1. Y2NiRu (space group P4/mmm), (100) surface, ending in half a plane of NiRu over 2 Y: DFT (r2SCAN) isotropic surface stress f (tensile positive) -0.3 N/m
2. (0001) HfCu$_2$P$_2$ surface (space group P$\bar{3}$m1), top layer Cu, then P: DFT (r2SCAN) isotropic surface stress f (tensile positive) -1.5 N/m
3. (101) SrPd$_2$P$_2$ surface (space group I4/mmm), top layer P, then Pd: DFT (r2SCAN) isotropic surface stress f (tensile positive) 0.0 N/m
4. PrAuSn (space group P63/mmc), (10-12) surface, ending in AuSn over 2 Pr: DFT (r2SCAN) isotropic surface stress f (tensile positive) 1.0 N/m
5. (10$\bar{1}$0) C14 Laves phase TaFe$_2$ surface, top layer Ta$_2$Fe, then 2 Fe: DFT (r2SCAN) isotropic surface stress f (tensile positive) 2.2 N/m
6. (10$\bar{1}$1) NiAs-type MoN surface (space group P6$_3$/mmc), top layer half a layer of Mo, then N: DFT (r2SCAN) isotropic surface stress f (tensile positive) 2.3 N/m
7. AuTe2Cl (space group Cmcm), (021) surface, ending in Cl over Te: r2SCAN+rVV10 isotropic surface stress f (tensile positive) 0.7 N/m
8. LaAuOSe (space group Cmme), (111) surface, ending in half a plane of Au over La: DFT (r2SCAN) isotropic surface stress f (tensile positive) -0.3 N/m
9. (20$\bar{1}$) La$_3$NiPd surface (space group C2/m), top layer La, then La, La and Ni: DFT (r2SCAN) isotropic surface stress f (tensile positive) 0.6 N/m
10. (100) ZrTa$_3$C$_4$ surface (space group I4/mmm), top layer ZrTa$_3$C$_4$, then ZrTa$_3$C$_4$: DFT (r2SCAN) isotropic surface stress f (tensile positive) 3.9 N/m
11. half-Heusler MgCuSb (space group F-43m), (110) surface, ending in MgCuSb over MgCuSb: DFT (r2SCAN) isotropic surface stress f (tensile positive) 1.3 N/m
12. CeIr2Si2 (space group I4/mmm), (001) surface, ending in half a plane of Ce over Si: DFT (r2SCAN) isotropic surface stress f (tensile positive) 0.7 N/m
13. FeNi (space group C2/m), (001) surface, ending in Ni over Fe: DFT (r2SCAN) isotropic surface stress f (tensile positive) 1.7 N/m
14. (10$\bar{1}$0) Nb$_2$Ru surface (space group P$\bar{3}$m1), top layer NbRu, then 2 Nb: DFT (r2SCAN) isotropic surface stress f (tensile positive) 2.0 N/m
15. (10$\bar{1}$0) Mo$_2$N surface (space group P6$_3$/mmc), top layer Mo$_2$N, then Mo$_2$N: DFT (r2SCAN) isotropic surface stress f (tensile positive) 2.0 N/m
16. BaAuGa (space group P213), (100) surface, ending in Au over Ba: DFT (r2SCAN) isotropic surface stress f (tensile positive) -0.3 N/m
17. (001) K2NiF4-type Ba$_2$RuO$_4$ surface, top layer O, then Ba: DFT (r2SCAN) isotropic surface stress f (tensile positive) 1.1 N/m
18. Zr5Pb3O (space group P63/mcm), (10-10) surface, ending in Pb over Zr: DFT (r2SCAN) isotropic surface stress f (tensile positive) 3.5 N/m
19. (10$\bar{1}$2) Sr$_3$Te$_2$Se surface (space group P$\bar{3}$m1), top layer Sr$_3$Te$_2$Se, then Sr$_3$Te$_2$Se: r2SCAN+rVV10 isotropic surface stress f (tensile positive) 0.7 N/m
20. Sc5As2Se (space group Pnma), (100) surface, ending in half a plane of Sc over Se, 2 Sc, 2 As, Sc, Sc, Sc, Sc, 2 As, 2 Sc, Se, 2 Sc and Se: DFT (r2SCAN) isotropic surface stress f (tensile positive) 1.4 N/m
21. (0001) LaPdSb surface (space group P6$_3$/mmc), top layer half a layer of La, then PdSb: r2SCAN+rVV10 isotropic surface stress f (tensile positive) 0.0 N/m
22. (100) LaPtO$_3$ surface (space group Pbcm), top layer LaO$_2$, then O: DFT (r2SCAN) isotropic surface stress f (tensile positive) -0.2 N/m
23. (001) YNiAl$_3$ surface (space group Pnma), top layer Y, then Al: DFT (r2SCAN) isotropic surface stress f (tensile positive) 0.7 N/m
24. (31$\bar{1}$) Ba$_2$Ti$_3$O$_8$ surface (space group C2/m), top layer O, then O and Ti: DFT (r2SCAN) isotropic surface stress f (tensile positive) 0.5 N/m
25. (001) scheelite-type SrMoO$_4$ surface (space group I4$_1$/a), top layer 2 O, then SrMo: DFT (r2SCAN) isotropic surface stress f (tensile positive) 0.8 N/m
26. (001) chalcopyrite CdSnAs$_2$ surface, top layer half a layer of As, then CdSn: r2SCAN+rVV10 isotropic surface stress f (tensile positive) 1.0 N/m
27. (10$\bar{1}$0) ThAu$_2$ surface (space group P6/mmm), top layer Au, then Th: DFT (r2SCAN) isotropic surface stress f (tensile positive) 1.7 N/m
28. (101) La$_3$CrN$_5$ surface (space group I4/mcm), top layer half a layer of N, then N and La: DFT (r2SCAN) isotropic surface stress f (tensile positive) 0.6 N/m
29. (0001) Sr$_2$Pd$_3$Ge surface (space group R$\bar{3}$m), top layer half a layer of Ge, then Sr: DFT (r2SCAN) isotropic surface stress f (tensile positive) 2.5 N/m
30. (010) Mg$_8$IrAu$_2$ surface (space group C2/m), top layer Mg$_8$IrAu$_2$, then Mg$_8$IrAu$_2$: DFT (r2SCAN) isotropic surface stress f (tensile positive) 1.1 N/m
31. (10$\bar{1}$1) Y$_2$Rh$_3$Ge surface (space group R$\bar{3}$m), top layer half a layer of Rh, then Y: DFT (r2SCAN) isotropic surface stress f (tensile positive) 2.9 N/m
32. (101) Mo$_5$SiB$_2$ T2 phase surface, top layer half a layer of Si, then Mo: DFT (r2SCAN) isotropic surface stress f (tensile positive) 2.6 N/m